DFT results

r²SCAN gives La₂BiO₂ [P2₁/c, no. 14] a magnetization M of 0.00 μB/atom. r²SCAN gives HgGeSiO₅ [C2/c, no. 15] an electronic contribution to the dielectric constant from r2SCAN of 3.87. HSE06 gives La₄Ga₂O₉ [P2₁/c, no. 14] a theoretical band gap E_g of 5.33 eV. r²SCAN predicts that FeRuAl₂ [Fm3̄m, no. 225] has a D_calc of 6.79 g/cm3, a decomposition energy (negative if stable) of 112 meV/atom and a cohesive energy E_c of 5.00 eV/atom. r²SCAN gives AgCu4Pt3O8 [P2/m] a D_calc of 9.29 g/cm3, a decomposition energy (negative if stable) of 27 meV/atom, a cohesive energy E_c of 4.26 eV/atom and a density of states at the Fermi level of 0.07 per eV per atom. PBEsol predicts that A-type neodymium oxide has a f-electron excitation energy to the unoccupied bands in the Hubbard-I approximation of 6.0 eV. RPBE predicts that the (113) face of Mn₂Ni₃Al₅ [C2/m, no. 12] (slab: large) has a ΔE_H (RPBE) of -0.32 eV, a ΔE_N (RPBE) of -0.87 eV and a RPBE adsorption energy difference E_ads(H) − E_ads(N) of 0.56 eV. r²SCAN predicts that LuSiO [R3̄m, no. 166] has a modulus of rigidity of 74 GPa and an elastic modulus (E) of 184 GPa. r²SCAN+rVV10 predicts that RbNaCdTe2 [Cmc21] has a heat of formation of -0.99 eV/atom. r²SCAN predicts that Hf₃Sn₂C₂ [P3̄m1, no. 164] has a magnetization M of 0.00 μB/atom. r²SCAN predicts that Na₂S·5H₂O [Cmcm, no. 63] has an incompressibility of 30 GPa. r²SCAN+rVV10 gives ordered Rb₀.₅K₀.₅F [P6₃/mmc, no. 194] a heat of formation of -2.93 eV/atom.